| Compound | Space group | Theory | Remark | Energy of mixing ΔE$_{mix}$ (reference states: La$_2$AsSe and La$_2$PSe, both in space group C2/c) [meV per atom] |
|---|---|---|---|---|
| La$_4$AsPSe$_2$ | No. 5 | optPBE-vdW | doubtful: it includes the strain energy of another functional's geometry | 1.999 |